## Nb4Ta3Mo2 in P-3m1, No. 164
MACE-MPA-0 (machine-learned potential) results
volume: 17.6 Å³ per atom

## Ta2GaC MAX phase in P63/mmc, +2.4% biaxial strain in the (0001) plane
WC results
density of states within about 0.2 eV of the Fermi level: 0.422 states/eV per atom

## ordered SnS0.2Te0.8 in C2/m, No. 12
rSCAN results
formation energy: -0.27 eV per atom

## CaLaAuCu in Amm2
HSE06 results
formation energy: -0.47 eV per atom

## Y3PSe2 in P-3m1, on the lattice of Y3PS2
PBEsol results
resistivity from phonons at 300 K (in the basal plane): 16.34 μΩ cm
resistivity from phonons at 300 K (along c): 15.10 μΩ cm
electron-phonon coupling constant λ: 0.374
electrons' mean free path at 300 K: 8.207 nm

## NbVPt2 in P4/mmm
PET-OMat-S (machine-learned potential) results
elastic constant C44: 136.7 GPa
Poisson's ratio (Hill average): 0.279
longitudinal speed of sound in a polycrystal: 5.167 km/s
transverse speed of sound in a polycrystal: 2.860 km/s
elastic Debye temperature: 381.2 K

## Cs2TlVSe4 in I-42m, No. 121
PBEsol results
volume: 34.0 Å³ per atom

## BaNiSn3 in I4mm, No. 107, +2% biaxial strain in the (001) plane, other dimensions held
PET-OMAD-S (machine-learned potential) results
lowest optical phonon at the zone centre (negative if imaginary): 69.73 cm⁻¹

## Ba2MnO3 in Immm
rMS-RPBEl results
density of states within about 0.2 eV of the Fermi level: 0.130 states/eV per atom
spin polarisation near the Fermi level: 11.63 %
largest spin moment on one atom: 3.297 μB

## Sn4CdTe5 in I4, No. 79, on the lattice of Sn4GeTe5
HSE06 results
calculated band gap: 0.00 eV

## InAl4BP6 in P3m1, No. 156, on the lattice of InAl4BAs6
HSEsol+SOC results
calculated band gap: 0.79 eV

## Hf2RhAu3 in P4mm, -0.5% uniaxial strain along [110]
HISS results
volume: 17.6 Å³ per atom

## Ni2Cu3 in R-3m, No. 166
r2SCAN results
lattice constant a: 2.488 Å
lattice constant c: 30.66 Å
density: 9.331 g/cm³
mean distance to the nearest neighbour: 2.488 Å

## ScZn2NiB in P4/mmm, No. 123
r2SCAN results
formation energy: -0.07 eV per atom

## Au6MgAl in Fm-3m
mBEEF results
density of states within about 0.2 eV of the Fermi level: 0.285 states/eV per atom

## SbAl3P4 in P3m1, No. 156
PBEsol results
formation energy: -0.26 eV per atom

## RbYSeTe in R3m, No. 160
PBEsol results
long-wavelength refractive index (mean over directions): 2.528
birefringence (extraordinary less ordinary index): -0.417

## KIrS2 in P3m1, No. 156
PBEsol results
formation energy: -0.67 eV per atom

## Nb2Mo4CuPt in Pmmm, No. 47
LDA results
density of states within about 0.2 eV of the Fermi level: 1.095 states/eV per atom

## BiScO2S in P4mm, No. 99
r2SCAN results
hole mass (harmonic mean over directions): 0.653 m_e

## MgAcSnBr in R-3m
rVV10 results
lowest optical phonon at the zone centre (negative if imaginary): 33.60 cm⁻¹

## wurtzite boron monophosphide, -1.6% uniaxial strain along [11-20]
r2SCAN results
lattice constant a: 3.180 Å
lattice constant c: 5.293 Å
density: 3.021 g/cm³
mean distance to the nearest neighbour: 1.942 Å
shortest distance from B to its first shell of neighbours: 1.942 Å
longest distance from B to its first shell of neighbours: 1.977 Å
measured: unstrained BP (cubic, F-43m): density = 2.97 g/cm³ (theoretical density)

## ordered HgS0.25Se0.75 in R3m, No. 160
PBEsol results
volume: 28.0 Å³ per atom

## Al4N3Sb in Pmm2, No. 25
PET-MAD-S 1.6 (machine-learned potential) results
remark: without LO-TO splitting
highest zone-center phonon: 708 cm⁻¹